{"compound": "NbRuLi2O6", "space_group": "R3", "method": "r2SCAN meta-GGA", "net magnetization [μB/atom]": 0.00}
{"compound": "double perovskite IrCaBa2O6", "method": "r²SCAN+rVV10", "net magnetization [μB/atom]": 0.00}
{"compound": "Mn2Mo2C", "space_group": "Fd-3m", "method": "r2SCAN meta-GGA", "net magnetization [μB/atom]": 0.45}
{"compound": "Ru2NbLi", "space_group": "Fm-3m", "method": "r2SCAN meta-GGA", "net magnetization [μB/atom]": 0.00}
{"compound": "Ba2Ti5O9", "space_group": "P4/mmm", "method": "r2SCAN meta-GGA", "net magnetization [μB/atom]": 0.00}
{"compound": "LaMn2SnBi2", "space_group": "P4/nmm", "method": "r²SCAN+rVV10", "net magnetization [μB/atom]": 0.00}
{"compound": "W3HgO9", "space_group": "P63cm", "method": "HSE06 hybrid DFT", "net magnetization [μB/atom]": 0.00}
{"compound": "NbSnBaN3", "space_group": "Pna21", "method": "r²SCAN+rVV10", "net magnetization [μB/atom]": 0.00}
{"compound": "Mn3SiO8", "space_group": "C2/c", "method": "r²SCAN+U", "net magnetization [μB/atom]": 0.00}
{"compound": "GdCd4O10B3", "space_group": "Cm", "method": "r2SCAN meta-GGA", "net magnetization [μB/atom]": 0.00}
{"compound": "Mn11Mo2Ti6", "space_group": "P-6m2", "method": "r2SCAN meta-GGA", "net magnetization [μB/atom]": 0.00}
{"compound": "Ga3Sr2Si4", "space_group": "C2/m", "method": "r2SCAN meta-GGA", "net magnetization [μB/atom]": 0.00}
{"compound": "PdDy2GeO6", "space_group": "P42/mnm", "method": "r2SCAN meta-GGA", "remark": "4f moments left out", "net magnetization [μB/atom]": 0.00}
{"compound": "MnCdGeO4", "space_group": "Pnma", "method": "r²SCAN+U+rVV10", "net magnetization [μB/atom]": 0.00}
{"compound": "GeSiS", "space_group": "P4/mmm", "method": "r²SCAN+rVV10", "net magnetization [μB/atom]": 0.00}
{"compound": "Os4Tm11", "space_group": "Fm-3m", "method": "r²SCAN+rVV10", "remark": "4f moments left out", "net magnetization [μB/atom]": 0.00}
{"compound": "ZrAl4Mg2SiN8", "space_group": "Pm", "method": "r2SCAN meta-GGA", "net magnetization [μB/atom]": 0.00}
{"compound": "SnCo8", "space_group": "I4/mmm", "method": "DFT (PBEsol)", "net magnetization [μB/atom]": 1.24}
{"compound": "Gd2CaO4", "space_group": "Fd-3m", "method": "r2SCAN meta-GGA", "net magnetization [μB/atom]": 0.00}
{"compound": "FeMn3Cu4Lu8O20", "space_group": "Pm", "method": "r²SCAN+U", "net magnetization [μB/atom]": 0.00}
{"compound": "In2MoO5", "space_group": "C2/c", "method": "r²SCAN+U", "net magnetization [μB/atom]": 0.05}
{"compound": "Au7Fe2Nb", "space_group": "C2/m", "method": "r2SCAN meta-GGA", "net magnetization [μB/atom]": 0.00}
{"compound": "Sc2Ag3LaO6", "space_group": "P63/mcm", "method": "r2SCAN meta-GGA", "net magnetization [μB/atom]": 0.00}
{"compound": "Mg3O5Se", "space_group": "P2/c", "method": "r²SCAN+rVV10", "net magnetization [μB/atom]": 0.00}